First-principles data

According to r²SCAN+rVV10//rev-vdW-DF2, loss of the acetylacetonate ligand from Al(acac)(CH3)* giving Al(CH3)* + acac* on Al-terminated NiAl(100) (acac: acetylacetonate) (remark: the same calculation in rev-vdW-DF2 missed its lab check) has a transition-state energy relative to the adsorbed reactant of 1.15 eV.
At the DFT-r2SCAN level, a Zn atom (bonded to 4 O; 3.92 Å from the defect) at an O vacancy with one H 3.9 Å away (charge -1; as H on metal; the missing O was bonded to 1 In, 2 Ga and 1 Zn; the metals nearest to the vacant site are Zn at 1.5 Å, Ga at 1.8 Å, Ga at 2.1 Å, Zn at 2.6 Å and In at 3.6 Å) in amorphous InGaZnO_x (In/Ga/Zn molar ratio 2/3/1) (remark: such values missed their lab check; a learned potential made the glass; metals trap two of the electrons, and in HSE06 such forms are almost never as stable as charge +1) shows a ⁶⁷Zn NQCC (C_Q) of 17.8 MHz and a η (EFG) of 0.73.
According to PBEsol ΔSCF on r²SCAN+rVV10 geometries, an N atom (in a molecule with no bond to the surface; bonded to H and 2 C) of intact adsorbed pyrrole on bare Cu(111) (coverage 1.14 per nm²) (remark: its lab check passed, but had no case like this; a charge-transfer final state, so the main line may lie higher) has a N 1s core-level binding energy (CLBE, Fermi-level reference, aligned to one measured peak) of 400.44 eV.
According to optB88-vdW//rev-vdW-DF2, IrCl3 on O-precovered Ir(111) (9.7 O/nm²) (lateral cell area: 1.03 nm²) (remark: the same calculation in rev-vdW-DF2 missed its lab check on clean surfaces; the layer rearranges into a higher form than its reference, and a lower one may exist; the search may have missed a lower arrangement of the layer) has an E_ads (negative if bound) of -2.64 eV.
According to G0W0@ωB97X-D3(BJ)//ωB97X-D3(BJ), gaseous SnCl4 (name: tin tetrachloride) has an ionisation energy of occupied level 1, counted from the highest, degenerate levels grouped of 12.4 eV.
According to RPBE//r²SCAN+rVV10, the ligand transfer F* + AlCl(CH3)2 → Cl* + AlF(CH3)2, which hands Cl to a top Pb atom (originally bonded to 7 F) on (111) surface of β-PbF2 (A = 1.35 nm² per surface cell) (remark: not checked against measurements; may include a rearrangement of the surface) has a reaction energy from the deepest bound state found to the separated products of 2.04 eV.
According to DFT-PBEsol, the band of the antisymmetric Si-O stretch of O bonded to C and Si (mixed with the skeletal bend at Si bonded to C and three O; O-C stretch of CH3 bonded to O; one mode per cell) at the reacting site after the step O-H* + Si(nPr)(OMe)3 → O-Si(nPr)(OMe)2* + MeOH on amorphous SiO2 with 4.1 OH/nm² (A_cell = 1.5 nm²) (remark: not checked against measurements; one small patch, and a learned potential made the glass; another conformer than in r2SCAN+rVV10; the product may have lower forms; rough, from few k-points) has an IR band intensity per simulation cell (sum over both field directions parallel to the surface) of 170 km/mol.
At the r²SCAN+rVV10 level, the band of the Ga-O stretch of O bonded to Ga and Si (mixed with the Si-O stretch of O bonded to Ga and Si; 2 modes per cell) at the reacting site after the step O-H* + O-SiH2(NEt2)* → (O)2SiH2* + HNEt2 (earlier: SiH2(NEt2)2 binds at O-H and loses NEt2 as HNEt2) on amorphous InGaZnO4 with 6.9 OH/nm² (A_cell = 1.2 nm²) (remark: one small patch, and a learned potential made the glass; the product may have lower forms) shows an average interatomic distance in the bonds that stretch of 1.802 Å, a longitudinal Cartesian force constant between the bonded atoms of 17.2 eV/Å² and a contribution of the assigned motion to the band of 65 %.
According to r²SCAN+rVV10, HNMe2 adsorbed on GaAs(110), with one OH on each top Ga and one H on each top As (0.74 intact molecules per nm²) (remark: the surface is metastable, as it has a lower form; at best metastable, as a reacted form is lower in r2SCAN+rVV10; a bond of the surface opens) has an adsorbate net charge from Bader analysis of 0.16 e and an E_vac(after adsorption) − E_vac(before adsorption) of -0.80 eV.
According to rev-vdW-DF2, CH3CH2I adsorbate on Ru(0001) predosed with 2.9 tmm per square nanometre (1.02 nm² cell, tmm: trimethylenemethane) (remark: this method missed its lab check on clean surfaces) has an E_ads (negative if bound) of -0.36 eV.
At the DFT-r2SCAN level, solute Re atoms in molybdenum disilicide in I4/mmm, no. 139 (rich limits from the elemental reference phases or the onset of spontaneous vacancy formation, neglecting secondary compound phases) (remark: not checked against measurements; may not be converged with the cell's size; this route is in doubt) shows an activation energy for interstitial diffusion at equilibrium under Mo-rich conditions, referenced to the most stable site of 8.73 eV and an activation energy for interstitial diffusion at equilibrium under Si-rich conditions, referenced to the most stable site of 10.14 eV.
According to r²SCAN+rVV10, beryllium-doped ZrO2 in the polar Pca2_1 phase, Be on 3.12% of cation sites with compensating V_O on 1.56% of O sites (epitaxially strained to the (001) plane of the polar phase at +2% biaxial strain, in its own lowest-energy orientation, single Zr31BeO63 SQS) has a V/N_cation of 34.85 Å³ and a mean biaxial stress (tension positive) of 6.6 GPa.
According to DFT-r2SCAN, the 12 O atoms (those within 4 Å of the defect) at an O vacancy holding one H (charge -1; as H on metal; the missing O was bonded to 1 In and 2 Ga; nearest metals Ga at 1.9 Å, Ga at 1.9 Å, Zn at 3.0 Å, Ga at 3.1 Å and Ga at 3.2 Å) in amorphous InGaZnO_x (In/Ga/Zn molar ratio 1/2/1) (remark: not checked against measurements; a learned potential made the glass; it may ionize in a larger cell; metals trap two of the electrons, and in HSE06 such forms are almost never as stable as charge +1; includes a lasting rearrangement of the glass; without the cell's charged background, about 0.2 eV higher per unit of positive charge) has a mean initial-state ΔEB(O 1s) relative to the same atoms with no defect of 0.01 eV.
At the r²SCAN-D4//ωB97X-D3(BJ) level, the gas-phase dissociative electron attachment e⁻ + Sc(NMe2)2(OH) → Sc(NMe2)(OH) + NMe2⁻ (remark: not checked against measurements) shows a thermodynamic threshold energy at 0 K of 3.11 eV.
At the r²SCAN with semicore states level, an O atom (bonded to 3 Ga at 1.86 to 1.96 Å) (the 2nd highest in coupling of 3 such) in amorphous Ga-Zn oxide (Ga:Zn = 5:1) (defect-free, quenched sample 8) (remark: such values missed their lab check; a learned potential made the glass) shows an oxygen-17 quadrupolar coupling C_Q of 5.94 MHz.
According to rev-vdW-DF2//r²SCAN+rVV10, the reaction In(CH3)2* → InCH3* + CH3* (decomposition of an adsorbed fragment; the group's CH3 moves to a surface Ge atom that is three or more bonds from its site, and its In atom bonds to a surface Ge atom that is two bonds from its site) at the two atoms of one dimer (Ge-In(CH3)2 and Ge-CH3) on otherwise clean Si(001)-2×1, with its top layer of Ge (2.36 nm² cell) (remark: not checked against measurements) has a reaction energy to the product, at the best site found of -1.01 eV.
At the PBEsol on r²SCAN+rVV10 geometries level, La in place of Hf at the 180° domain wall on (010) in polar orthorhombic (Pca21) HfO2 (with the tetragonal pattern reversed and the polar layers in register, which is locally Pbca, at -2% biaxial strain across the polar axis, charge -1, defect at (0, 0, 0) of the non-polar parent's cell, one defect per 52 Å² of wall) (remark: not checked against measurements; uncorrected for its images' field, which can attract the wall) shows an Eb to the domain wall (positive if attractive) of 0.062 eV and an absolute energy difference between the two domains of 0.001 eV.
At the HISS level, a Si dangling bond (backed by two Si and one O) near the interface of HfSiO4 on Si(001) (0.6 Å into the Si from interface 2, the lower (001) face of Si against HfSiO4, total charge 0, reaction: Si-H + H2O → Si-OH + H2) (remark: one path at one site in one model; not checked against measurements) shows a forward barrier height of 1.72 eV, a reverse barrier of 1.44 eV and an energy change of the reaction (products minus reactants) of 0.27 eV.
At the HSE06 + transition-state theory with a kT/h prefactor level, a missing O atom near the interface of noncrystalline SiO2 with the β-Ga2O3(-201) surface (5.1 Å into the amorphous SiO2 from interface 1, total charge 0, reaction: Si-Si + HF → Si-F + H-Si) (remark: one path at one site in one model; an end point may not be fully relaxed; not checked against measurements) shows a log10(kf/s⁻¹) with zero-point energy correction at 125 °C of -2.9, a log10(kf/s⁻¹) with zero-point energy correction at 400 °C of 3.8, a zero-point-corrected log10 of the reverse reaction rate in s⁻¹ at 125 °C of -23.5 and a zero-point-corrected log10 of the reverse reaction rate in s⁻¹ at 400 °C of -8.4.
At the DD-PBE0 on HSE06 geometries level, B on Si's site next to Si on Hf's site in HfSiO4 in I41/amd (charge 0, spin 1/2, about C1 symmetry, nucleus: O with 2 Si at 1.67 to 1.86 Å and 1 Hf at 2.24 Å, 2.48 Å from the atom with the most spin) (remark: a lower, rearranged state exists) shows a ¹⁷O A_iso of -12.8 MHz, an anisotropic part b of the ¹⁷O hyperfine interaction (A∥ = a_iso + 2b) of -6.64 MHz, a ¹⁷O quadrupole coupling constant of 4.47 MHz and a net spin within the atom's Voronoi cell of 0.035 electrons.
According to HSE06 on r²SCAN+rVV10 geometries, HfO2 (polar orthorhombic, No. 29) doped with Y and Mo on 12.5% and 6.25% of the cation sites respectively (unstressed, a single quasi-random Hf26Y4Mo2O64 supercell, uniform P reversal in which polar and spacer layers trade places) (remark: another path to the same state is lower) has a calculated E_gap (at the transition state) of 3.35 eV.
According to DD-PBE0 on HSE06 geometries, vanadium substituting for Hf in monoclinic hafnium dioxide (charge -1, spin 1, about C1 symmetry, nucleus: Hf with 7 O at 2.04 to 2.25 Å, 3.4 Å from the atom with the most spin) has a net spin within the atom's Voronoi cell of 0.001 electrons.
According to harmonic transition-state theory on optB88-vdW//rev-vdW-DF2, the dissociation of adsorbed CH3CH(CH3)OH into adsorbed CH3CH(CH3)O and H on F-precovered Rh(111) (9.9 F atoms per nm²) (lateral cell area: 1.01 nm²) (remark: the same calculation in rev-vdW-DF2 missed its lab check on clean surfaces' barriers; may be too fast, as any rise to the separated fragments isn't counted) has a log10 of the forward rate constant in s⁻¹ at 200 °C of -3.2, a log10 of the forward rate constant in s⁻¹ at 300 °C of -0.2 and a log10 of the forward rate constant in s⁻¹ at 400 °C of 2.0.
At the RPBE on r²SCAN geometries level, vanadium substituting for Si in niobium disilicide in P6222, no. 180 (rich limits from the elemental reference phases or the onset of spontaneous vacancy formation, neglecting secondary compound phases) (remark: not checked against measurements) shows a solution energy of V under Nb-rich conditions, relative to bulk V of 0.68 eV and a solution energy of V under Si-rich conditions, relative to bulk V of 1.47 eV.